Calculated properties

Si at the Mo/TiN coincidence phase boundary, (110) plane of Mo against the Ti-terminated (111) plane of TiN (0.98 nm² of interface per solute atom, surface cell ratio 14:13, relative rotation 0.8°, residual TiN strain 0.2% / -2.7%) was studied in RPBE (remark: not checked against measurements; an idealized interface, with no sites tried inside the TiN), where its minimum segregation energy over all sites, relative to a substitutional site in bulk Mo (negative if bound) equals -0.43 eV. Within r²SCAN, Mg at the Σ9 (221)[1-10] symmetric tilt grain boundary in bcc Mo (substituting on the most compressed Mo site, one solute atom per 0.89 nm²) (remark: this method missed its lab check) is found to have a segregation energy relative to a substitutional site in bulk Mo (negative = favorable segregation) of -0.16 eV.